Simulation summary

1. Ca2CrN2 (space group C2/m): r2SCAN mean distance from the Cr site to its 3 nearest neighbours 1.828 Å